Calculated properties

GGA-PBEsol gives orthorhombic Al6As5Sb in Pmm2 a hole mass (harmonic mean over directions) of 0.331 m_e, a shear modulus (Hill average) of 37.43 GPa, a Young's modulus (Hill average) of 94.97 GPa, a Poisson's ratio (Hill average) of 0.269 and a Vickers hardness (empirical estimate) of 5.652 GPa.
r2SCAN-L predicts that trigonal Mg2HgZn3Se6 in P3m1 has a hole mass (harmonic mean over directions) of 0.360 m_e.
TASK gives orthorhombic AgRhGeS4 in Imma a hole mass (harmonic mean over directions) of 0.615 m_e.
rVV10 predicts that rhombohedral HfTeHBr in R3m has a hole mass (harmonic mean over directions) of 0.729 m_e.